First-principles data

Calculations on tetragonal Cu4InAu3Sn4 [I-42m, no. 121] with LAK yield an electronic DOS in a window of about ±0.4 eV centered on the Fermi energy of 0.326 states/eV per atom.

With HSEsol, we obtain for MgPd5 [P-62m] a calculated energy gap of 0.00 eV.